First-principles data

Crystal & System & Method & Remark & Energy relative to the polar form [meV per 5-atom cell] \\
\hline
α-In2Se3-type In2SeTe2 monolayer ordered Te-In-Se-In-Te upward & in a form with both metals fourfold, on the polar form's lattice & r2SCAN meta-GGA & not checked against measurements & 99.56 \\
an α-In2Se3-type monolayer of Ga2Se2Te (Se-Ga-Te-Ga-Se from the bottom) & in a form with sixfold metals and the middle anion centred (AbCaB), on the polar form's lattice & HSE06 on r²SCAN+rVV10 geometries & not checked against measurements; the polar form is unstable & 277.74 \\